DFT results

r²SCAN+rVV10 predicts that the reaction Si-CH3 + H2S → Si-SH + CH4 of one molecule with one Si-CH3 bond in porous low-k organosilicate glass (SiCOH) with two methyl groups per three Si atoms (simulated as Si27C18O45H54) (once the molecule has reacted with one 1.84 Å bond taken as typical, where the attacked silicon was bonded to 3 O and 1 C and the departing carbon to 3 H and 1 Si, making angles of 110°, 111° and 111° with the bond) (remark: the glass is a bond-switching model) has a distance of the molecule's sulfur atom from the attacked silicon atom of 2.12 Å.